Calculated properties

Calculations on a v(Zr)-v(O) pair in monoclinic ZrO2 (P21/c) (charge -1, spin 1/2, on the O site with 3 Zr at a mean 2.09 Å, about C1 symmetry, nucleus: Zr with 7 O at 2.06 to 2.26 Å, 2.22 Å from the atom with the most spin) with PBEsol on HSE06 geometries (remark: this charge is never the stable one; the isotropic part lacks core polarization) yield an anisotropic component (A∥ − A_iso)/2 of the ⁹¹Zr hyperfine tensor of 0.21 MHz.